Q: What does DD-r2SCAN give for La on Hf's site in HfZrO4 (Pc) (net spin 1 μB at charge 0 and 0 μB at charge -1) (remark: the same atoms are lower as another defect; the host also self-traps holes; such values missed their lab check)?
A: The vertical photoionization energy for hole emission from charge state 0 is 2.55 eV.

Q: What does HSE06 ΔSCF give for an O atom (bonded to 2 Si at 1.62 to 1.68 Å with an angle of 116°; 3.0 Å from the defect's centre; 0.4 Å into the amorphous SiO2 from the interface) at a Ge dangling bond (backed by two Si and one Ge) (charge 0; spin moment 1 μB; 1.4 Å into the Si0.75Ge0.25 from the interface) in a stack of SiO2 on relaxed Si0.75Ge0.25(001) (remark: atoms' shifts narrowly missed their lab check; one small model of the interface; the alloy is an ordered stand-in; the mean of any spin-split line)?
A: The core-level shift (CLS) of O 1s from its mean binding energy inside the pristine (defect-free) amorphous SiO$_{2}$ is -1.40 eV.

Q: What does PBEsol (partly with r2SCAN force constants) + T-matrix and Boltzmann transport give for an interstitial ruthenium atom in aluminium nitride (AlN) (charge state +2, free-carrier scattering neglected, directionally averaged) (remark: the same calculation in r2SCAN missed its lab check on dopants that give free carriers; the defect's scattering is probably a little low)?
A: The κ$_{lat}$(300 K) at a defect concentration of 1×10¹⁷ cm⁻³ is 312 W/mK, the κ$_{lat}$(300 K) at a defect concentration of 1×10¹⁸ cm⁻³ is 303 W/mK, the lattice thermal conductivity (LTC) with 1 × 10^19 defects/cm^3 at room temperature is 243 W/mK, the k$_{ph}$ (300 K, defect conc. 1e20 cm⁻³) is 106 W/mK and the lattice thermal conductivity at room temperature for a defect concentration of 1 × 10²¹ cm⁻³ is 30.2 W/mK.

Q: What does RPBE give for a single Zn adatom on Rh(100) (remark: the same calculation in r2SCAN+rVV10 missed its lab check on barriers)?
A: The lowest hopping diffusion barrier is 0.504 eV.

Task: estimate the DFT (PBEsol) result for the band of the rock of SnH2 bonded to Ge (mixed with the torsion of SnH2 bonded to Ge; one mode per cell) at the reacting site after the step SnH4(g) → SnH3* + H* (at neighbouring atoms of two dimers in one row (bare Si and bare Ge)) on clean Si(001)-2×1 (2.4 nm² cell) (remark: not checked against measurements; the product may have lower forms).
Answer: out-of-plane IR intensity per cell 0.0 km/mol

Q: What does optB88-vdW//rev-vdW-DF2 give for SiH3SiHSiH3 adsorbed on Si-terminated TaSi2(10-12) precovered with 6.5 I per nm² (1.53 nm² cell) (remark: the same calculation in rev-vdW-DF2 missed its lab check on clean surfaces; the surface itself rearranges; the layer rearranges into a higher form than its reference, and a lower one may exist; an adsorbate has partly split; an adsorbed state may be short-lived; the search may have missed a lower arrangement of the layer)?
A: The weakening of adsorption relative to the clean surface (positive if weaker) is 2.02 eV.

Task: estimate the r2SCAN+rVV10 result for RuCp2 adsorbed on bare Si0.5Ge0.5(100), with buckled dimers (p(2×2)) (coverage 0.82 per nm², intact) (remark: partly dissociated, with a bond stretched by over 18%; one random arrangement of the alloy).
Answer: minimum Ru-Si distance between adsorbate Ru and surface Si 2.50 Å, minimum C-Ge distance between adsorbate C and surface Ge 2.02 Å, largest Δr(Ru–C) upon adsorption 0.962 Å and largest C-C bond length change upon adsorption 0.151 Å

Task: estimate the DFT (r2SCAN) result for C on O's site next to Zr on Al's site in α-Al2O3 (R-3c) (charge +1, C1 symmetry, local vibrational mode: the only one) (remark: its lab check passed, but had no case like this; may lie within the host's longitudinal optical band).
Answer: harmonic wavenumber ν̃ 902 cm-1, ω$_{harm}$ (80-site cell, 1 k-point) 931 cm-1 and ω$_{harm}$ (¹²C → ¹³C at the defect's C) 886 cm-1

Task: estimate the HSE06-D3(BJ)//r2SCAN+rVV10 result for the reaction TiCl4 → TiCl3* + Cl* (dissociative adsorption) on bare Cu2O(111) (1.24 nm² surface cell) (remark: its electronic state is in doubt; other bonds change too).
Answer: computed energy gap of the thin slab including surface states at the reaction's saddle point 0.85 eV

Q: What does ωB97M-V//ωB97X-D3(BJ) give for gaseous Nb(CH3NCH2)(N(CH3)2)4?
A: The lowest-energy spin multiplicity is 2.

Task: estimate the PBEsol on r2SCAN+rVV10 geometries result for an unsupported (0001) nanosheet of 7 cation layers taken from the wurtzite polymorph of GaN (P6_3mc) (2×2 slab, 3 OH⁻ on the positive face and 3 H⁺ on the negative face, 1 Y on the Ga sublattice per 35 Å² cell, in the outermost cation layer next to the H⁺-covered face) (remark: not checked against measurements).
Answer: solution energy (taking up rock-salt YN and giving off wurtzite GaN) 1.885 eV per Y

Q: What does B3LYP-D4/C-PCM give for HF-assisted hydrolysis of the Si–N bond in the silicon nitride cluster model Si(NHSiH$_{3}$)$_{2}$F-NHSiH$_{3}$ in aqueous solution (explicit solvation by 3 further H2O, 1 mol dm⁻³ etchant, by an associative mechanism) (remark: this method missed its lab check; another of the molecules may react from a side branch more easily; ωB97M-V's Si-N barriers are far below those from measured etch rates)?
A: The G(top) − G(bottom) at 25 °C for the two points that set the ωB97M-V barrier is 68.0 kJ/mol.